Calculated properties

Within HSE, the potassium indium gallium telluride K2InGaTe4 (#5) is found to have a formation energy of -0.79 eV/atom.
Within GGA-PBEsol, Cd2SeTe (P-4m2) (+3% uniaxial strain along [100]) (remark: without LO-TO splitting) is found to have a highest zone-center phonon of 169 cm-1.
RuPN (#8) was studied in r²SCAN, where its density of states within about 0.4 eV of the Fermi level equals 0.247 states/eV per atom and its energy relative to the Pmn21 order equals 57.99 meV/atom.
cubic SrTiO3 (Pm-3m) was studied in GGA-PBEsol, where its median energy of the optical transitions equals 5.467 eV.